Computed values

With PBEsol, we obtain for Ca3MgCu2 in P4/mmm (+1% biaxial strain in the (100) plane) a computed VBM–CBM gap of 0.00 eV.

With PBEsol, we obtain for Co2 Ge4 Mn1 Ru1 Sc2 in C222, orthorhombic (remark: not the ground state) an average volume per atom of 15.2 Å³/atom.

With PET-OMAD-S (machine-learned potential), we obtain for Cu2 Nb1 Si4 Ta1 in P4mm, tetragonal a bulk modulus B0 of 162 GPa.

With r2SCAN, we obtain for LiBaP in P-6m2 an average volume per atom of 25.6 Å³/atom.

Calculations on In1 Sb1 Se3 in R3c, rhombohedral with MACE-MPA-0 (machine-learned potential) (remark: without LO-TO splitting) yield a highest-frequency Γ mode without LO–TO splitting of 168 cm^-1.

Calculations on In3 Ru1 in P42/mnm, tetragonal ([001], [110] shear strain component = +1.2%) with PET-MAD-S 1.6 (machine-learned potential) (remark: without LO-TO splitting) yield a highest-frequency Γ mode without LO–TO splitting of 244 cm^-1.

With HSE06, we obtain for Al1 Au1 S1 Se1 in P2, monoclinic a theoretical density of 6.830 g/cc, a ⟨dNN⟩ of 2.379 Å, an a of 6.293 Å, a b of 3.667 Å, a lattice parameter c of 7.111 Å and a conventional-cell β of 96.97 °.

With r2SCAN, we obtain for B1 Li1 Ti1 in Cmcm, orthorhombic an average volume per atom of 13.4 Å³/atom.

Calculations on BaH2CdO2Cl2 in P3m1 with MACE-MPA-0 (machine-learned potential) yield an average volume per atom of 19.1 Å³/atom.

With r2SCAN, we obtain for Ac1 Cu1 O6 Te1 in P312, trigonal ([11-20], [0001] shear strain component = +3.6%) (remark: without LO-TO splitting) a highest-frequency Γ mode without LO–TO splitting of 714 cm^-1.

With r2SCAN, we obtain for wurtzite cadmium monoxide a minimum optical phonon frequency ω_min at the Γ point (imaginary modes negative) of 58.73 cm^-1.

Calculations on As2 Ca1 Os2 in I4/mmm, tetragonal with PBEsol yield a minimum optical phonon frequency ω_min at the Γ point (imaginary modes negative) of 91.83 cm^-1, a phonon-limited basal-plane resistivity at room temperature of 45.26 μΩ-cm, a c-axis ρe-ph at room temperature of 25.46 μΩ-cm, an electron-phonon coupling strength λ of 0.376 and an electron mean free path at room temperature of 6.338 nm.

Calculations on Nb2N in P42/mnm with WC yield an average volume per atom of 13.6 Å³/atom.

With HSE06, we obtain for Al2 In1 N4 Sc1 in P2/m, monoclinic (under 4 GPa) a computed smallest direct gap of 3.174 eV.

Calculations on Ge2 P3 Sb1 Zn2 in C2, monoclinic with PBEsol yield a minimum optical phonon frequency ω_min at the Γ point (imaginary modes negative) of 73.67 cm^-1.

Calculations on B2 Ca1 Ge1 O6 in R-3, rhombohedral with PBEsol (remark: without LO-TO splitting) yield a highest-frequency Γ mode without LO–TO splitting of 1226 cm^-1.